First-principles data

ZrC (zirconium carbide) (space group No. 225), vacancy-mediated migration of Ge, on C's site, paired with a vacancy of C
functional: DFT (r2SCAN)
local magnetic moment on Ge in the most stable configuration: 0 μ_B
relaxation volume in the lowest-energy state: 14.4 Å3
minimum Ge-Zr distance in the ground state: 2.51 Å